compound  system  method  remark  min E_seg vs. interstitial solute in bulk Cu (E_seg < 0: segregation favored) [eV]
O at the coincidence interface of Cu(111) with two sheets of 2H-MoS2  one solute atom per 1.04 nm², matched at 19:12 surface cells, rotated by 6.6°, MoS2 strained by -0.2% and -0.2%  rev-vdW-DF2  not checked against measurements; an idealized interface, with no sites tried inside the MoS2  -0.73
H at the Σ11 (332)[1-10] symmetric tilt grain boundary in fcc Cu  one solute atom per 1.20 nm²  GGA-PBEsol  the same calculation in r2SCAN missed its lab check  -0.11